Q: What does r2SCAN+SOC give for a (110)-oriented surface of Ta3Ag2 (I4/mmm, tetragonal) (7.1 Å slab) (remark: doubtful: it includes the strain energy of another functional's geometry)?
A: The E_surf is 2.02 J m⁻².

Q: What does WC give for a (010)-oriented surface of Au2Ag6Sb (Immm, orthorhombic) (13.0 Å slab) (remark: doubtful: it includes the strain energy of another functional's geometry)?
A: The E_surf is 1.20 J m⁻².

Task: estimate the DFT-HSE06 result for a (11-20)-oriented surface of Zr6InC (R-3, rhombohedral) (4.3 Å slab) (remark: doubtful: it includes the strain energy of another functional's geometry).
Answer: E_surf 1.71 J m⁻²

Task: estimate the r2SCAN+D3(BJ)-ATM result for the (0001) surface of Au3In3Sb (R-3) (11.2 Å film) (remark: doubtful: it includes the strain energy of another functional's geometry).
Answer: E_surf 0.60 J m⁻²

Q: What does DFT-PBEsol give for the (001) surface of rutile TiO2 (P42/mnm) (5.9 Å film)?
A: The E_surf is 1.10 J m⁻².
In experiments on TiO2 (rutile, P42/mnm), the mean surface energy is 2.2 J/m² (surface enthalpy).

Task: estimate the DFT-PBEsol result for a (010)-oriented surface of AuGaSe2 (Pna21, orthorhombic) (12.8 Å slab).
Answer: E_surf 0.20 J m⁻²

Q: What does DFT (LDA) give for a (010)-oriented surface of Sc6GeSe2S3 (C2/m, monoclinic) (11.2 Å slab) (remark: doubtful: it includes the strain energy of another functional's geometry)?
A: The E_surf is 1.15 J m⁻².

Task: estimate the DFT-r2SCAN result for a (101)-oriented surface of MoCr4 (I4/m, tetragonal) (10.6 Å slab).
Answer: E_surf 3.59 J m⁻²

Q: What does DFT-r2SCAN give for a (10-10)-oriented surface of Sr6RhSb2 (P-62m, hexagonal) (22.5 Å slab)?
A: The E_surf is 0.42 J m⁻².

Task: estimate the DFT-PBEsol result for a (10-10)-oriented surface of HfTa2Nb2 (R-3m, rhombohedral) (10.9 Å slab).
Answer: E_surf 2.56 J m⁻²

Task: estimate the DFT-PBEsol result for a (10-11)-oriented surface of Sc2C (R-3m, rhombohedral) (14.1 Å slab).
Answer: E_surf 1.63 J m⁻²

Task: estimate the DFT-HSE06 result for a (001)-oriented surface of Zr4NbC4 (I4/m, tetragonal) (4.7 Å slab) (remark: doubtful: it includes the strain energy of another functional's geometry).
Answer: E_surf 1.78 J m⁻²

Q: What does optB88-vdW give for a (100)-oriented surface of YAg2GaAl (P4/nmm, tetragonal) (8.3 Å slab) (remark: doubtful: it includes the strain energy of another functional's geometry)?
A: The E_surf is 1.32 J m⁻².

Task: estimate the DFT-PBEsol result for a (11-20)-oriented surface of HgP2 (Cm, monoclinic) (8.3 Å slab).
Answer: E_surf 0.61 J m⁻²

Q: What does MACE-MPA-0 (machine-learned potential) give for the (11-20) surface of GaPbIO6 (P312) (7.8 Å film)?
A: The E_surf is 0.80 J m⁻².

Q: What does DFT-PBEsol give for a (110)-oriented surface of ordered Hf0.5Zr2.5Ru2 (P4/mmm, tetragonal) (9.1 Å slab)?
A: The E_surf is 2.08 J m⁻².

Q: What does WC give for a (010)-oriented surface of Pt5Cu (Cmmm, orthorhombic) (17.4 Å slab) (remark: doubtful: it includes the strain energy of another functional's geometry)?
A: The E_surf is 2.11 J m⁻².

Task: estimate the DFT-PBEsol result for a (100)-oriented surface of LaHfNbN3 (P21/m, monoclinic) (11.1 Å slab).
Answer: E_surf 2.25 J m⁻²

Q: What does PBEsol+D3(BJ) give for a (010)-oriented surface of BaTeI (Immm, orthorhombic) (16.2 Å slab) (remark: doubtful: it includes the strain energy of another functional's geometry)?
A: The E_surf is 0.30 J m⁻².

Task: estimate the DFT-r2SCAN result for a (010)-oriented surface of Hg3SeTe2 (Imm2, orthorhombic) (20.3 Å slab).
Answer: E_surf 0.14 J m⁻²

Q: What does DFT-r2SCAN give for a (110)-oriented surface of Sc3AgIn2 (P4/mmm, tetragonal) (9.5 Å slab)?
A: The E_surf is 1.13 J m⁻².

Task: estimate the r2SCAN+SOC result for a (11-20)-oriented surface of ordered Hf0.5Zr0.5B2 (P6/mmm, hexagonal) (4.7 Å slab) (remark: doubtful: it includes the strain energy of another functional's geometry).
Answer: E_surf 3.51 J m⁻²

Q: What does DFT-HSE06 give for the (100) surface of Ga5P3Sb2 (Imm2) (8.1 Å film)?
A: The E_surf is 0.61 J m⁻².

Task: estimate the MEAM (force field) result for a (100)-oriented surface of VPt3 (P21/m, monoclinic) (9.4 Å slab).
Answer: E_surf 2.25 J m⁻²

Q: What does MS-B86bl give for a (100)-oriented surface of CaPdNiP2 (I-4m2, tetragonal) (4.0 Å slab) (remark: doubtful: it includes the strain energy of another functional's geometry)?
A: The E_surf is 0.89 J m⁻².

Task: estimate the PET-MAD-S 1.6 (machine-learned potential) result for a (001)-oriented surface of RhIn4 (P4/mmm, tetragonal) (6.0 Å slab).
Answer: E_surf 0.65 J m⁻²

Task: estimate the HSE12 result for the (100) surface of Ag4Al5 (P-1) (16.1 Å film) (remark: doubtful: it includes the strain energy of another functional's geometry).
Answer: E_surf 0.96 J m⁻²

Q: What does DFT-HSE06 give for the (100) surface of LuInO3 (Pnma) (11.4 Å film)?
A: The E_surf is 1.34 J m⁻².

Q: What does SevenNet-l3i5 (machine-learned potential) give for a (110)-oriented surface of Heusler TiNi2Ga (6.2 Å slab)?
A: The E_surf is 1.33 J m⁻².

Task: estimate the HSE12s result for a (001)-oriented surface of MgHf4N5 (I4/m, tetragonal) (8.9 Å slab) (remark: doubtful: it includes the strain energy of another functional's geometry).
Answer: E_surf 1.59 J m⁻²

Task: estimate the DFT-HSE06 result for a (100)-oriented surface of K3OBr (P4/mbm, tetragonal) (18.2 Å slab).
Answer: E_surf 0.27 J m⁻²

Task: estimate the PET-OMAD-S (machine-learned potential) result for a (10-11)-oriented surface of La3Y2 (R-3m, rhombohedral) (9.3 Å slab).
Answer: E_surf 0.69 J m⁻²